formula, space group, system, functional, remark, result
reaction Ir(hfac)(CO)2* → Ir(CO)2* + hfac* on Ir(111) precovered with 11.2 Al per nm², -, "1.61 nm² cell, hfac: hexafluoroacetylacetonate", rev-vdW-DF2, the surface itself rearranges; the search may have missed a lower arrangement of the layer; the saddle is mainly another motion than the bond's breaking; further bonds break past the saddle, Ir-C bond length in the transition state (breaking bond) 2.35 Å; magnitude of the TS imaginary frequency with the slab atoms held fixed 292 1/cm; net Bader charge of the adsorbate at the transition state -4.21 e; ZPE correction to the forward barrier -0.04 eV
4H-silicon carbide, -, "vanadium atom occupying a Si lattice site complexed with a C antisite on the Si site, in its lowest form at each charge", DD-r2SCAN, not checked against measurements, "P_min (q = 0), lowest principal value of the elastic dipole tensor P_ij (P > 0 for expansion) -12.8 eV; middle principal value of the elastic dipole tensor P_ij at q = 0 (positive = expands the crystal) -9.8 eV; P_1 in the 0 charge state (elastic dipole principal values ordered P_1 ≥ P_2 ≥ P_3, positive for dilatation of the crystal) -5.1 eV"
baddeleyite-type hafnium dioxide, -, "N_O-In_Hf complex, charge +3, spin 1/2, on the O site with 3 Hf at a mean 2.08 Å, about C1 symmetry, nucleus: Hf with 7 O at 2.02 to 2.24 Å and 1 N at 2.58 Å, 2.58 Å from the atom with the most spin", DD-PBE0 on HSE06 geometries, the isotropic part lacks core polarization, A_iso(¹⁷⁷Hf) 15.5 MHz; ¹⁷⁷Hf dipolar HFC A_dip (A∥ = A_iso + 2A_dip) 1.06 MHz
beta-Ga2O3, C2/m, "Rh on Ga's site, charge +2, spin 1, on the Ga site with 6 O at a mean 2.00 Å, about Cs symmetry, nucleus: O with 3 Ga at 1.92 to 2.10 Å and 1 Rh at 2.01 Å, 2.01 Å from the atom with the most spin, mean of 2 alike", PBEsol on HSE06 geometries, -, ¹⁷O isotropic hyperfine coupling constant 0.19 MHz; electron–nuclear dipolar coupling constant T for ¹⁷O (A∥ = A_iso + 2T) -2.70 MHz; ¹⁷O NQCC -3.44 MHz; net unpaired spin inside the atomic Voronoi polyhedron 0.024 electrons
fluorinated ZnO(0001) (wurtzite) with a bridging-F coverage of 5.6 nm⁻², -, "etch step *ZnF + HF(g) → *ZnF-F + H (on 1 O), where F is shared with Zn and Zn (HF splitting its H-F bond), at a site with one Zn that starts bonded to O at 1.93, O at 1.93, O at 1.94 and F at 2.07 Å, 1.08 nm² cell", r2SCAN+rVV10, not checked against measurements; a barrierless path may exist; the polar slab has an unscreened field, ΔE‡ relative to the adsorbed reactants 1.16 eV; E(TS) − E(separated reactants) 0.14 eV; energy barrier for the reverse reaction 0.52 eV
amorphous In-Zn oxide (In:Zn = 1:1), -, "O atom (bonded to 4 Zn; 3.34 Å from the defect) at an O vacancy with one H 2.2 Å away (charge -1; as H on metal; the missing O was bonded to 2 In and 1 Zn; the metals nearest to the vacant site are Zn at 1.7 Å, In at 1.7 Å, In at 1.9 Å, Zn at 3.1 Å and Zn at 3.5 Å)", LAK on r2SCAN geometries, "such values missed their lab check; a learned potential made the glass; it may ionize in a larger cell; metals trap two of the electrons, and in HSE06 such forms are almost never as stable as charge +1", oxygen-17 quadrupolar coupling C_Q 1.56 MHz
α-cristobalite SiO2(101) with 4.9 NH2 per nm², -, "etch step (*O)3Si(NH2) + H2O(g) → (*O)3Si(OH) + NH3(g) (H2O replacing NH2), 1.63 nm² cell", HSE06-D3(BJ)//r2SCAN+rVV10, "r2SCAN+rVV10 missed its lab check on barriers; the surface is metastable, as it has a lower form", ΔE‡ relative to the adsorbed reactants 1.48 eV; E(TS) − E(separated reactants) 0.95 eV; reverse barrier from the adsorbed products 1.53 eV
gaseous Ni(CO)3(CNMe), -, name: tricarbonyl(methyl isocyanide)nickel, binary-encounter-Bethe (BEB) theory on G0W0 levels//ωB97X-D3(BJ), not checked against measurements, Maxwellian electron-impact ionization rate coefficient at T_e = 2 eV 6.9e-16 m³/s; Maxwellian electron-impact ionization rate coefficient at T_e = 3 eV 4.1e-15 m³/s; Maxwellian electron-impact ionization rate coefficient at T_e = 5 eV 2.3e-14 m³/s; Maxwellian electron-impact ionization rate coefficient at T_e = 10 eV 1.2e-13 m³/s
polar o-phase (Pca21) Hf0.5Zr0.5O2 (111) layer between two grounded Pt (111) contacts, -, "6 cation planes thick, ordered alloy, fcc Pt strained to fit the film, abrupt single-domain model, polarization counted from cubic fluorite, with La in place of all the outermost cations and 1/2 O removed for each outermost cation at its top interface, polarized away from the top interface", PBEsol with a finer k-mesh on r2SCAN+rVV10 geometries, the same calculation in HSE06 missed its lab check, electron Schottky barrier height with polarization pointing away from the interface 3.02 eV; conduction-band offset from the electrode Fermi level (P toward the interface) 2.05 eV; hole Schottky barrier height with polarization pointing away from the interface 0.90 eV; hole SBH at the interface on the head side of the polarization vector 1.87 eV
gaseous Rh(thd), -, "name: (2,2,6,6-tetramethyl-3,5-heptanedionato)rhodium", G0W0@ωB97X-D3(BJ)//ωB97X-D3(BJ), not checked against measurements; a ground state's spin is unsure; spin-contaminated, "binding energy of occupied level 1, counted from the highest, with levels of like energy grouped 7.2 eV; binding energy of occupied level 2, counted from the highest, with levels of like energy grouped 7.5 eV; binding energy of occupied level 3, counted from the highest, with levels of like energy grouped 8.1 eV; binding energy of occupied level 4, counted from the highest, with levels of like energy grouped 8.7 eV; binding energy of occupied level 5, counted from the highest, with levels of like energy grouped 10.1 eV; binding energy of occupied level 6, counted from the highest, with levels of like energy grouped 10.7 eV"
Ru(dmbd)(CO)3 adsorbed on Ru(10-15) precovered with 1.2 dmbd per nm², -, "1.69 nm² cell, dmbd: 2,3-dimethylbutadiene", rev-vdW-DF2, this method missed its lab check on clean surfaces; an adsorbed state may be short-lived; it may split as it lands, ΔE_ads relative to the clean surface (positive = weaker adsorption) 0.62 eV
amorphous oxide with a metal composition of In:Ga:Zn = 1:4:1, -, "O atom (bonded to 1 In and 2 Ga; 2.54 Å from the defect) at an O vacancy (charge +2; the missing O was bonded to 2 Ga and 1 Zn; nearest metals Ga at 2.1 Å, Ga at 2.4 Å, Ga at 2.8 Å, Ga at 3.0 Å and Zn at 3.2 Å)", r²SCAN, such values missed their lab check; a learned potential made the glass, oxygen-17 quadrupolar coupling C_Q 6.21 MHz; electric-field-gradient (EFG) asymmetry η 0.28
Al(CH3)F adsorbed on Al/Rh-terminated RhAl(110) precovered with 6.9 Al(CH3) per nm², -, 1.01 nm² cell, r2SCAN+rVV10//rev-vdW-DF2, "the same calculation in rev-vdW-DF2 missed its lab check on clean surfaces; the layer rearranges into a higher form than its reference, and a lower one may exist; an adsorbed state may be short-lived", "formation energy referenced to solid Al and gas-phase CH4, HF and H2 -1.15 eV; ΔE_ads relative to the clean surface (positive = weaker adsorption) 1.44 eV"
amorphous oxide with a metal composition of In:Ga:Zn = 1:2:1, -, "O atom (bonded to 3 Ga; to 3 Ga and 1 Zn without the defect; 3.93 Å from the defect) at an O vacancy with one H 2.4 Å away (charge -1; as H on metal; the missing O was bonded to 3 Ga; the metals nearest to the vacant site are Ga at 1.4 Å, Zn at 2.0 Å, Ga at 2.3 Å, Zn at 3.0 Å and Ga at 3.2 Å)", LAK on r2SCAN geometries, "such values missed their lab check; a learned potential made the glass; metals trap two of the electrons, and in HSE06 such forms are almost never as stable as charge +1", oxygen-17 quadrupolar coupling C_Q 3.78 MHz
I loss from SiH2I2* to give SiH2I* and I* on the Si-terminated (111) facet of NiSi2 already carrying 7.8 Cl adatoms per nm², -, 1.15 nm² cell, rev-vdW-DF2, "the barrier may be too high, as the path starts above the reactants' lowest state; the surface itself rearranges; the layer rearranges into a higher form than its reference, and a lower one may exist", I-Si bond length in the transition state (breaking bond) 2.78 Å; magnitude of the TS imaginary frequency with the slab atoms held fixed 32 1/cm; net Bader charge of the adsorbate at the transition state -0.02 e; ZPE correction to the forward barrier -0.01 eV
excess Ge atom dissolved in OSG (SiCOH) with 1 methyl : 3 Si, -, "charge +2, mean over cells' lowest sites", r²SCAN, this method missed its lab check; the glass is a bond-switching model, shortest interatomic distance from Ge 2.07 Å
clean (110)-oriented InP surface, -, "N atom (bonded to 2 C and Hf; one of 2 alike) of intact adsorbed Hf(NMe2)4, coverage 0.68 per nm²", r2SCAN on r2SCAN+rVV10 geometries, -, "ground-state Bader charge of N -1.27 e; Bader charge on N in the core-hole state, including the charge of the hole -1.19 e; increase in the adsorbate's Bader electron population with the core hole (an overestimate of the charge transfer) 0.24; full span of initial-state N 1s XPS shifts within the set of like atoms (highest − lowest) 0.06 eV"
"substitutional Cl (for Ni) at the NiAl/wurtzite-AlN (110)/(000-1) coincidence interface, AlN N-terminated", -, "substituting on the most open Ni site, one solute atom per 0.93 nm², matched at 8:11 surface cells, rotated by 12.4°, AlN strained by 3.7% and -2.7%", r²SCAN, "not checked against measurements; an idealized interface, with no sites tried inside the AlN", "solute binding energy relative to a substitutional site in bulk NiAl, negative if bound -2.75 eV"
diffusion of the Ge interstitial or interstitialcy along the Σ5 (001) twist grain boundary in diamond-cubic Si, -, charge 0, r²SCAN, not checked against measurements, "migration energy barrier in the [310] direction 1.65 eV; migration energy barrier in the [-130] direction 1.70 eV; lowest-direction migration energy relative to bulk 1.19 eV; migration barrier in the easiest direction minus the bulk's, plus the segregation energy -0.55 eV"
gallium(III) nitride, -, "N_i-P_N complex, charge 0, spin 1/2, about Cs symmetry, nucleus: Ga with 4 N at 1.90 to 1.94 Å and 1 P at 2.67 Å, 2.67 Å from the atom with the most spin, mean of 2 alike", DD-PBE0 on HSE06 geometries, -, ⁶⁹Ga nuclear quadrupole coupling eQV_zz/h 34.4 MHz; net unpaired spin inside the atomic Voronoi polyhedron 0.011 electrons
perovskite cell of 8 CaTiO3 units with co-substitution of 1 Ca by Nd and 1 Ti by Al, -, "one quasi-random cell, stress-free", LDA, not checked against measurements; the perovskite cell's tilts and polarity may come from its cation order, energy measured from the phase-separated perovskites 0.875 CaTiO3 + 0.125 NdAlO3 24.0 meV per formula unit
beta-silicon nitride, -, "Hf_Si-Ge_Si complex, net spin 0 μB at charge 0 and 1 μB at charge -1", HISS, one charge is never the lowest (negative U); the pair isn't bound at some charges; such values missed their lab check, structural relaxation energy of the q = 0 state from the atomic positions of the q = -1 state 1.14 eV; mean number of phonons emitted (Huang–Rhys factor) on relaxing in charge state 0 from the charge -1 geometry 27; effective harmonic phonon energy of the q = 0 potential energy curve in the 0/-1 configuration coordinate diagram 37 meV; structural relaxation energy of the q = -1 state from the atomic positions of the q = 0 state 0.92 eV; mean number of phonons emitted (Huang–Rhys factor) on relaxing in charge state -1 from the charge 0 geometry 22; effective harmonic phonon energy of the q = -1 potential energy curve in the 0/-1 configuration coordinate diagram 34 meV
In substituted at the W position in non-crystalline Ni55W45, -, mean over sites, PBEsol on r2SCAN geometries, the same calculation in r2SCAN missed its lab check; a learned potential made the glass; some hops end in hardly any well; only 1 site gave a value; sites were chosen for an easy hop of the host's atom, "difference in vacancy-mediated diffusion activation energy from W self-diffusion, taken as barrier difference less vacancy binding energy -1.34 eV"
Os2Al3, I4/mmm, "free-standing 1.06 nm diameter [100] nanowire, 20 atoms per repeat, as Al12Os8", RPBE on rescaled r2SCAN geometries, functionals differ widely on its moments, Fermi-level DOS per atom 0.641 states/(eV atom)